| Formula | Space group | Case | Theory | Remark | Result |
|---|---|---|---|---|---|
| CH4 adsorbed on hydroxylated wurtzite ZnO(10-10), with 3.0 terminal OH, 3.0 bridging OH and 3.0 H2O per nm² | - | coverage 0.75 per nm², intact | HSE06-D3//r2SCAN+rVV10 | not checked against measurements | adsorption energy (negative if bound) -0.20 eV |
| [Ru(NO$_{3}$)$_{3}$(H$_{2}$O)$_{3}$] in aqueous solution | - | octahedral, doublet, ligand bound by 3 O; ligand, in any protonation state: nitrate | ωB97M-V/SMD//B3LYP-D4 with no outer waters | - | HOMO energy -10.199 eV; LUMO energy (may be a diffuse state) -1.708 eV; continuum solvation energy -129.0 kJ/mol; dipole moment 12.46 D |
| ZrF4 adsorbed on α-cristobalite SiO2(101) with 4.9 single silanols per nm² | - | coverage 0.61 per nm², intact | r2SCAN+rVV10 | - | net Bader charge on the adsorbate -0.06 e; vacuum level shift on adsorption 0.55 eV |
| monoclinic HfO2 | P21/c | interstitial Ir, net spin 0 μB at charge +1 and 1 μB at charge 0 | DFT (r2SCAN) | one charge is never the lowest (negative U) | mass-weighted displacement ΔQ between the charge states (+1/0) 6.53 amu^½ Å; largest displacement of an atom between the charge states (+1/0) 0.45 Å |
| diamond cubic Si | Fd-3m, #227 | nearest-neighbor Fe$_{i}$–B$_{Si}$ pair, charge 0, spin 3/2, about C3v symmetry, nucleus: Si with 4 Si at 2.35 to 2.36 Å, 4.54 Å from the atom with the most spin, mean of 3 alike | r2SCAN on HSE06 geometries | - | net spin on the atom (in its Voronoi cell) 0.005 electrons |
| O$_{3}$ on bare C54-phase TiSi$_{2}$(001) | - | coverage 0.64 per nm², reacted: split into 3 × O (on Si and Ti), 2 O-O bonds opened | rev-vdW-DF2 | not checked against measurements; may include a relaxation of the slab itself; the thin slab distorts; the surface is metastable, as it has a lower form | reactive adsorption energy from the gas (negative if exothermic) -13.61 eV |
| H:Si$_{0.5}$Ge$_{0.5}$(100)-(2×1) with both atoms of every dimer singly H-terminated | - | Cl atom (bonded to Ge of the surface) of reacted Cl2 (split into Cl (on Ge) and Cl (on Si)), at a coverage of 0.82/nm² | HSE06 ΔSCF on r2SCAN+rVV10 geometries | one random arrangement of the alloy; other products may be lower | core-level Cl 2p3/2 binding energy (from the vacuum level of the adsorbate-free surface, calibrated to one measured line) 203.25 eV |
| amorphous InGaZnO$_{4}$ (a-InGaZnO$_{4}$) | - | Ga atom (bonded to 4 O; 2.44 Å from the defect) at interstitial H (charge -1; as a hydroxyl; nearest metals Ga at 2.4 Å, In at 2.5 Å, In at 2.7 Å, In at 2.9 Å and In at 3.1 Å) | DFT (r2SCAN) | such values missed their lab check; a learned potential made the glass; metals trap two of the electrons, and in HSE06 such forms are almost never as stable as charge +1; includes a lasting rearrangement of the glass | quadrupole coupling C_Q of ⁷¹Ga 21.0 MHz; field-gradient asymmetry η 0.60 |
| reaction Ru(C2H5)Cp(CO)2* → Ru(C2H4)Cp(CO)2* + H* on Ru(0001) precovered with 10.1 O per nm² | - | 1.59 nm² surface supercell | harmonic transition-state theory on RPBE//rev-vdW-DF2 | may be too fast, as any rise to the separated fragments isn't counted; the reactant is unbound in this method, so this means little | log10 of the forward rate constant in s⁻¹ (200 °C) 13.0; log10 of the forward rate constant in s⁻¹ (300 °C) 13.1; log10 of the forward rate constant in s⁻¹ (400 °C) 13.1 |
| vacancy of Pb at the head-to-tail 90° domain wall on (101) in tetragonal PbTiO3 | - | q = -2, defect at (x, y, z) = (0, 0, 0) in the nonpolar parent cell, 1 defect/89 Å² of DW | r2SCAN+rVV10 | not checked against measurements; a lower bound | barrier for the same area of wall without the defect 0.043 eV |
| gaseous ZrO(OH) | - | name: hydroxooxozirconium | ωB97M-V//ωB97X-D3(BJ) | - | change in the cation's energy on relaxing from the neutral's geometry -0.11 eV; change in the anion's energy on relaxing from the neutral's geometry -0.04 eV |
| atomic F adsorbed on hydroxylated α-Al2O3(1-102), with 4.1 terminal OH and 4.1 bridging OH per nm² | - | surface coverage 0.82 /nm² | HSE06-D3//r2SCAN+rVV10 | not checked against measurements; a bond of the surface opens | adsorption energy (negative if bound) -2.96 eV; adsorption energy (against half a free F2 molecule) -2.19 eV |
| H⁺-consuming reaction of aqueous [CrO$_{3}$(OH)]⁻ with Cl⁻ yielding [CrO$_{3}$Cl]⁻ + H$_{2}$O | - | - | ωB97M-V/SMD//B3LYP-D4 with no outer waters and a literature proton hydration energy | not checked against measurements, and ωB97M-V/SMD's mean absolute error on binding constants is 8.1 log units | log10 of the equilibrium constant at 25 °C 6.8; standard Gibbs energy of reaction at 25 °C -39.0 kJ/mol |
| reaction Mo(CH2CHCH2)Cp(CO)2* → Mo(CH2CHCH2)Cp(CO)* + CO* on Mo(110) precovered with 11.4 H per nm² | - | 1.75 nm² surface supercell | harmonic transition-state theory on rev-vdW-DF2 | this method missed its lab check on clean surfaces' barriers; an adsorbed state may be short-lived; no saddle, as the path falls straight to the products; may be too fast, as any rise to the separated fragments isn't counted | log10 of the forward rate constant in s⁻¹ (200 °C) 11.5; log10 of the forward rate constant in s⁻¹ (300 °C) 11.9; log10 of the forward rate constant in s⁻¹ (400 °C) 12.2 |
| non-crystalline Si$_{3}$N$_{4}$ with 4.3 surface NH$_{2}$ and 4.3 surface NH per square nanometer | - | HfCl4 adsorbed on a full inhibitor layer of benzenethiol (bound by PhSH + NH2* → C6H5S* + NH3; 3.4 per nm²), less one molecule per cell,, lateral cell area 1.16 nm², under 10 Pa of gas | transition-state theory on HSE06-D3(BJ)//r2SCAN+rVV10 | not checked against measurements; one patch of a glass that a learned potential made; the slab has a lower form; with estimated vibrations | log10 of the equilibrium fractional coverage by the intact molecule, ignoring reactions (250 °C) -0.2 |
| Ta(NMe2)5 adsorbed on bare MgO(100) | - | molecular adsorption, coverage 0.71 nm⁻² | r2SCAN+rVV10 | - | net Bader charge on the adsorbate -0.10 e; vacuum level shift on adsorption -0.40 eV |
| a-In-Ga-O (cation ratio In:Ga = 1:5) | - | O atom (bonded to 3 Ga at 1.86 to 2.10 Å), quenched structure 2, no defects | r2SCAN with semicore states | such values missed their lab check; a learned potential made the glass | quadrupole coupling C_Q of ¹⁷O 5.36 MHz |
| the gas-phase dissociation [(MgBr2)2]⁻ (rearranged) → MgBr2⁻ + MgBr2 | - | - | ωB97M-V//ωB97X-D3(BJ) | not checked against measurements | dissociation energy at 0 K 2.27 eV |
| ScAl$_{7}$N$_{8}$ | Cm, #8 | As$_{i}$ center, ordered phase of the alloy | DFT (r2SCAN) | the spin is unsure; a lower state may be missing | local moment on the As atom (charge 0, in its PAW sphere) 0.30 μB |
| 3-atom titanium cluster on the bare (001) face of β-Mo$_{2}$N | - | lowest-energy structure found, unreacted with the surface | DFT (PBEsol) | the same calculation in r2SCAN+rVV10 missed its lab check | binding energy per atom against isolated adatoms (positive if bound) 0.36 eV; energy per atom relative to the bulk metal 0.33 eV; binding energy per atom against free atoms (positive if bound) 5.50 eV |
| C_i at the Σ5(310)[001] STGB in L1_2 Al$_{3}$Sc | - | 0.95 solute atoms/nm² | LAK + Landauer transport | the same calculation in r2SCAN missed its lab check on pure metals' clean boundaries; may not be converged | specific resistance added to the clean boundary's 0.2 fΩ m²; specific resistance 2.01 fΩ m²; mean electron reflection probability 53.7 %; Landauer conductance per area 0.2675 ×10¹⁵ S/m² |
| SiO$_{2}$/Si$_{3}$N$_{4}$ | - | N atom (bonded to 1 H at 1.01 Å and 2 Si at 1.71 to 1.75 Å; 5.1 Å from the defect's centre; 2.9 Å into the amorphous Si3N4 from the interface) at an N vacancy (charge 0; spin moment 1 μB; 5.8 Å into the amorphous Si3N4 from the interface) in a stack | PBEsol ΔSCF on HSE06 geometries | atoms' shifts narrowly missed their lab check; one small model of the interface; the mean of any spin-split line; atoms move off their sites | core-level N 1s binding-energy shift (relative to the mean line inside the amorphous Si3N4 without the defect) 0.42 eV |
| the gas-phase dissociation CrOF4 → CrOF3 + F | - | - | r2SCAN-D4//ωB97X-D3(BJ) | not checked against measurements; the double hybrid and the other functionals disagree | bond dissociation energy at 0 K 2.40 eV |
| bare Cu(111) | - | reaction MoCl5 → MoCl5* (between the inhibitors) at a full inhibitor layer of acetic acid (bound by AcOH → C2H3O2* + ½ H2; 6.7 per nm²), less one molecule per cell,, 1.48 nm² cell, gas at 10 Pa | transition-state theory on rev-vdW-DF2//r2SCAN+rVV10 | not checked against measurements; from a constrained structure, not a true saddle; the adsorbed precursor is ionized, so this holds only at about one per cell; the inhibitors move aside, over an unknown barrier; the product can fall back, so it assumes a further step that takes 1 s; the top may be a constrained point on the way into the layer; with estimated vibrations | log10 of the net rate per site in s⁻¹, ignoring competing reactions (250 °C) 0.3; log10 of the net rate per site in s⁻¹, ignoring competing reactions (400 °C) -2.8; log10 of the net rate per site in s⁻¹, ignoring competing reactions (550 °C) -4.7 |
| ZrO2 | Pca21 | Se on O's site, on the 4a site with 3 Zr + 1 O neighbours at a mean 2.23 Å | DFT (r2SCAN) | - | distance from the Se atom to its nearest neighbour, O (charge +4) 1.80 Å; displacement of the Se atom from the lattice site (charge +4) 1.20 Å; distance from the Se atom to its nearest neighbour, O (charge +2) 1.88 Å; displacement of the Se atom from the lattice site (charge +2) 0.18 Å; distance from the Se atom to its nearest neighbour, Zr (charge 0) 2.43 Å; displacement of the Se atom from the lattice site (charge 0) 0.48 Å |
| e + HfOF$_{2}$ → F + HfOF+ + 2e (dissociative ionization, gas phase) | - | - | PBE0-D3(BJ)//ωB97X-D3(BJ) | not checked against measurements | thermochemical threshold energy at 0 K 14.00 eV |
| amorphous phase of In-Ga-Zn-O with 3:1:1 cation stoichiometry | - | 10 non-hydroxyl O atoms (those within 4 Å of the defect) at interstitial H (charge +1; as a hydroxyl; nearest metals In at 2.6 Å, In at 2.7 Å, Zn at 2.9 Å, In at 2.9 Å and In at 3.1 Å) | DFT (r2SCAN) | not checked against measurements; a learned potential made the glass; without the cell's charged background, about 0.2 eV higher per unit of positive charge | mean initial-state O 1s binding-energy shift (relative to the same atoms without the defect) 0.10 eV |
| gaseous SiO(OH)2 | - | name: dihydroxooxosilicon | ωB97M-V//ωB97X-D3(BJ) | - | O 2p share of the orbital emptied by vertical ionization 92 %; Si 3p share of the orbital emptied by vertical ionization 6 %; root-mean-square radius of the orbital emptied by vertical ionization 1.2 Å |
| the aqueous cleavage of the Si-F bond of SiH2(SiH3)-F (a cluster model of silicon after a halogen's etch) by OH⁻ | - | 3 further explicit waters, etchant at 1 mol/L, associative path | ωB97M-V/SMD//B3LYP-D4 | this method missed its lab check; no saddle was found, so a constrained structure stands in for it | electronic energy of the first transition state relative to the separated reactants (Si-O forms and H transfer) -20.7 kJ/mol |
| hydrolytic cleavage of the Si-Si bond of SiH$_{2}$(OH)-SiH(SiH$_{3}$)$_{2}$ in liquid water (cluster model for Si) | - | in neat water with 3 additional explicit waters, direct route without adduct formation | LC-ωPBE-D3(BJ)/SMD//B3LYP-D4 | this method missed its lab check; the change with temperature is unreliable | log10 of the Eyring rate per bond in s⁻¹ (80 °C, in pure water) -2.9; log10 of the Eyring rate per bond in s⁻¹ (160 °C, in pure water) -1.5 |
| 4H-SiC | P6$_{3}$mc, #186 | nearest-neighbor V$_{C}$–As$_{Si}$ pair, on a hexagonal Si lattice site and a quasi-cubic C lattice site, total spin moment 1 μB in the 0 charge state and 0 μB in the -1 charge state | hybrid DFT (HSE06) | - | transition level above valence band (0/-1) 2.40 eV; transition level below conduction band (0/-1) 0.74 eV |
| the gas-phase dissociation Hf(tBu)Cl3⁻ → Hf(tBu)Cl2 + Cl⁻ | - | - | ωB97M-V//ωB97X-D3(BJ) | not checked against measurements | dissociation energy at 0 K 2.62 eV |